First-principles data

At the HSE06+D3(BJ) level, a 2D sheet of tetragonal AtNTh (space group P4/nmm) (1 layer) shows a theoretical Eg of 3.73 eV.